Simulation summary

- rhombohedral Cl1 Cs1 I1 K1 in #160: r2SCAN meta-GGA harmonic mean of the directional hole effective masses 1.638 mₑ
- orthorhombic O5 Ta2 in #55: mBJ (remark: doubtful) harmonic mean of the directional hole effective masses 5.545 mₑ
- CdB2ZrO6 in R-3, +1% biaxial strain in the (0001) plane: DFT (PBEsol) harmonic mean of the directional hole effective masses 1.166 mₑ, strain energy per atom 1.695 meV atom⁻¹, mean in-plane stress (negative in compression) 2.580 GPa
- monoclinic Al1 Cu2 O4 Sc1 in #12: PBEsol+U (remark: doubtful) harmonic mean of the directional hole effective masses 3.323 mₑ
- orthorhombic Ge1 O8 Si2 Sn1 in #35, ε$_{biax}$ = -1% in the (001) plane: r2SCAN meta-GGA harmonic mean of the directional hole effective masses 1.370 mₑ, strain energy per atom 2.962 meV atom⁻¹, mean in-plane stress (negative in compression) -4.721 GPa
- tetragonal ordered Hf$_{0.25}$Zr$_{0.75}$Se$_{2}$ in #121: r2SCAN meta-GGA harmonic mean of the directional hole effective masses 0.393 mₑ
- Sn3GeO4 in C2/m: GLLB-SC harmonic mean of the directional hole effective masses 1.252 mₑ
- cubic Mg2 O6 Sc1 Ta1 in #225: DFT-LDA (remark: doubtful) harmonic mean of the directional hole effective masses 1.514 mₑ
- monoclinic Ge1 Si2 in #8, 6 GPa: mBJ harmonic mean of the directional hole effective masses 0.256 mₑ
- orthorhombic Al1 As1 In1 P1 in #25: DFT (PBEsol) harmonic mean of the directional hole effective masses 0.176 mₑ
- cubic perovskite PbSnO$_{3}$, 9 GPa: MS2 (remark: doubtful) harmonic mean of the directional hole effective masses 1.380 mₑ
- Cd4HfSnO8 in P2/m, at 2.5 GPa: DFT (PBE) (remark: doubtful) harmonic mean of the directional hole effective masses 1.501 mₑ
- NaSb in P21/c, -1.6% biaxial strain in the (100) plane: r2SCAN meta-GGA harmonic mean of the directional hole effective masses 0.852 mₑ, strain energy per atom 2.454 meV atom⁻¹, mean in-plane stress (negative in compression) -0.848 GPa
- BaIn2P2 in P63/mmc: DFT (PBE) (remark: doubtful: the gap is so narrow that the bands may be inverted) harmonic mean of the directional hole effective masses 0.072 mₑ
- InAlO3 in R32: r2SCAN meta-GGA (remark: doubtful) harmonic mean of the directional hole effective masses 1.843 mₑ
- LaSiGeTaO8 in I-4m2, +1.5% biaxial strain in the (100) plane: DFT (PBEsol) (remark: doubtful) harmonic mean of the directional hole effective masses 0.860 mₑ, strain energy per atom 7.238 meV atom⁻¹